Calculated properties

DFT (PBEsol) predicts that orthorhombic GdScO$_3$ has a longest Gd bond length in the first coordination shell of 2.850 angstrom. DFT (PBEsol) predicts that M'-type GdTaO$_4$ (-1% biaxial strain parallel to (001)) has a longest Gd bond length in the first coordination shell of 2.482 angstrom and an out-of-plane strain normal to (001) of 0.745 %.